Simulation summary

At the PBEsol level, a TbIr2B2(100) slab in Fddd, no. 70 (4.4 Å thick film) shows an average DOS within approximately ±0.2 eV of the Fermi level of 1.659 states/eV per atom, an electron spin polarization in an energy window around EF of -80.85 % and a largest local magnetic moment (spin contribution) of 5.861 Bohr magnetons.
At the HSE06 level, a Ba3Ag4Sn2(001) slab in C2/m, no. 12 (9.3 Å thick film) shows an average DOS within approximately ±0.2 eV of the Fermi level of 0.589 states/eV per atom.